DFT results

Q: What does MS-PBEl give for Be1 Se3 Te2 Zn4 in Imm2?
A: The direction-averaged hole mass mh (harmonic mean) is 0.281 mₑ.

Task: estimate the DFT (PBEsol) result for neutral Cu in an interstitial position in Al1 Ba1 F1 Ge1 in P4/nmm (pure-element reservoirs, 32-atom supercell).
Answer: E_f 1.50 eV

Task: estimate the DFT (LDA) result for the (10-10) surface of IrNi5 in P-62m (7.5 Å film) (remark: doubtful: it includes the strain energy of another functional's geometry).
Answer: surface energy per unit area 3.00 J/m2

Q: What does optB88-vdW give for a (110) film of TaRh2Al (about 10 Å thick, with Sn for the outermost Al)?
A: The electronic density of states near the Fermi level (within about 0.2 eV) is 0.575 states/eV per atom.

Q: What does DFT (r2SCAN) give for a substitutional Hg impurity at the Ga site in Ag2 Ga1 S4 Sc1 in I-4 (substituted fraction x = 1/5)?
A: The substitution energy E_sub is 2.76 eV.

Q: What does DFT (PBEsol) give for Cd1 Ga1 Hg1 Li1 Te4 in I-4?
A: The shear sound speed (polycrystalline) is 1.507 km s⁻¹ and the Debye temperature (elastic) is 158.8 K.

Q: What does DFT (PBEsol) give for C1 Ge11 in C2?
A: The softest optical mode frequency at q = 0 (negative if unstable) is 47.69 cm⁻¹.

Task: estimate the DFT (PBEsol) result for the (110) surface of Hf2ZrCoCu2Al3 in Amm2 (5.6 Å film).
Answer: work function Φ 3.89 eV

Task: estimate the HSE12 result for C2 Co1 Fe3 Mn2 Sc2 in Fmmm (remark: doubtful: it includes the strain energy of another functional's geometry).
Answer: enthalpy of mixing ΔH_mix from the P4/mmm end members ScMnCo2C and ScMnFe2C 39.12 meV/atom

Q: What does DFT (r2SCAN) give for a substitutional P impurity at the O site in ferrosoferric oxide in I4_1/amd (substituted fraction x = 1/16) (remark: doubtful)?
A: The substitution energy E_sub is 4.87 eV.

Q: What does SOGGA give for the (101) surface of YRuSb2 in P4/nmm (11.8 Å film)?
A: The calculated bandgap energy is 0.00 eV.

Q: What does hybrid DFT (HSE06) give for a substitutional C impurity at the N site (site 3 of 5) in Hf1 N5 Ti3 Zr1 in R3m (5% C doping)?
A: The electronic density of states near the Fermi level (within about 0.4 eV) is 0.289 states/eV per atom.

Q: What does rVV10 give for a substitutional Pt impurity at the Se site (site 1 of 3) in hafnium triselenide in P2_1/m (substituted fraction x = 1/24)?
A: The substitution energy E_sub is 1.04 eV.

Task: estimate the hybrid DFT (HSE06) result for As2 Ca1 Ga2 O7 in R32.
Answer: formation energy per atom -1.92 eV per atom

Task: estimate the r2SCAN+SOC result for the (100) surface plane of Ca1 Rh1 Si1 in P4/nmm (film thickness 14.3 Å).
Answer: work function Φ 3.45 eV

Task: estimate the DFT (PBEsol) result for a substitutional As impurity at the Te site (next to 1 V and 2 Zr) in a sheet of Te4 V1 Zr1 (substituted fraction x = 1/24) (remark: doubtful).
Answer: unit cell dimension a 3.695 angstrom, lattice parameter b 6.364 angstrom, vertical distance between the top and bottom atoms 3.725 angstrom, average bond length at the dopant site (3 nearest neighbors) 2.555 angstrom and relative variation of the area per atom -0.979 %

Task: estimate the DFT (LDA) result for the (100) surface plane of Ca1 Ga2 Ge1 Pd1 in I4mm (film thickness 4.1 Å).
Answer: work function Φ 3.65 eV

Task: estimate the DFT (r2SCAN) result for Na2 S3 U1 in C2/m.
Answer: largest atomic spin magnetic moment 2.094 μB

Q: What does HSE06+SOC give for a neutral As vacancy in Na3AlAs2 in Ibam (48-atom cell)?
A: The calculated occupied-unoccupied gap is 0.708 eV, the total spin moment ms of the cell is 1 μB and the largest atomic spin magnetic moment is 0.037 μB.

Task: estimate the MACE-MPA-0 (machine-learned potential) result for Ga2 Sc1 Se6 Y3 in Cm.
Answer: shear sound speed (polycrystalline) 2.310 km s⁻¹ and Debye temperature (elastic) 263.6 K

Task: estimate the DFT (LDA) result for the (10-10) surface plane of Co3 Ge1 Ti2 in P6_3/mmc (film thickness 4.2 Å).
Answer: work function Φ 4.09 eV

Task: estimate the hybrid DFT (HSE06) result for the (11-20) surface of CdHgO2 in R-3m (5.2 Å film).
Answer: surface energy per unit area 0.44 J/m2

Q: What does hybrid DFT (HSE06) give for Na1 Rh1 Se2 in R-3m?
A: The calculated largest energy gap near the Fermi level is 1.647 eV and the calculated occupied-unoccupied gap is 1.647 eV.

Task: estimate the vdW-DF-cx result for a neutral Sn-on-Pt antisite in SnPt2S2Se4 in C2/m (27-atom cell, from the pure elements) (remark: doubtful: it includes the strain energy of another functional's geometry).
Answer: E_f -0.17 eV

Task: estimate the hybrid DFT (HSE06) result for a substitutional P impurity at the S site in Ag2 Ge1 Mg1 S4 in I-4 (substituted fraction x = 1/16).
Answer: unit cell dimension a 5.772 angstrom, lattice parameter c 10.86 angstrom, average bond length at the dopant site (4 nearest neighbors) 2.429 angstrom and volume change per atom 0.092 %

Q: What does DFT (PBEsol) give for Bi substituting for S in chalcopyrite CuGaS2 in I-42d (1 in 16) (remark: doubtful)?
A: The substitution energy E_sub is 2.74 eV.

Task: estimate the DFT (r2SCAN) result for the (0001) surface plane of Nb5 Ta2 in R-3m (film thickness 13.3 Å).
Answer: work function Φ 3.86 eV

Q: What does DFT (r2SCAN) give for a neutral Al interstitial in Al3 Pd5 in P6_3/mcm (32-atom simulation cell)?
A: The largest displacement of a host atom is 0.318 angstrom.

Task: estimate the DFT (r2SCAN) result for Ba3 Ge1 O2 Sn1 Sr3 in R-3m.
Answer: formation energy per atom -1.59 eV per atom

Q: What does PET-OMAD-S (machine-learned potential) give for Cd2 Pb4 Se5 Te1 in P-3m1?
A: The Voigt–Reuss–Hill shear modulus is 21.00 GPa, the aggregate Young's modulus Y (VRH) is 55.44 GPa, the stiffness matrix element C11 is 76.27 GPa, the stiffness matrix element C12 is 34.73 GPa, the stiffness matrix element C13 is 42.25 GPa and the stiffness matrix element C33 is 70.48 GPa.

Q: What does r2SCAN+D3(BJ) give for a two-dimensional structure of Hg1 I1 N1 O3 in Pnma (number of layers: 1)?
A: The VBM depth below vacuum is 6.87 eV.

Task: estimate the r2SCAN+D3(BJ) result for a substitutional Ta impurity at the Se site (site 2 of 2) in 3R-indium(II) selenide (substituted fraction x = 1/14).
Answer: total spin moment ms of the cell 1 μB and largest atomic spin magnetic moment 0.504 μB